Simulation summary

| formula | space group | theory | result |
|---|---|---|---|
| BrCdO₄Re | C2/m, #12 | r²SCAN | mean Bader basin volume (Cd) 15.9 Å³; mean Bader basin volume (Re) 12.3 Å³; mean Bader basin volume (O) 18.0 Å³; mean Bader basin volume (Br) 39.1 Å³ |
| K₃Ni₂O₄ | P2₁/m, #11 | r²SCAN+SOC | magnetic anisotropy constant 0.15 MJ/m³; magnetic anisotropy energy 0.14 meV per magnetic atom; spin magnetisation 0.08 T |
| Sc5Bi3 | Pnma | r²SCAN | volume 24.7 Å³ per atom |
| Ba₂CaF₈ | C2/m, #12 | r²SCAN | formation energy -3.37 eV per atom |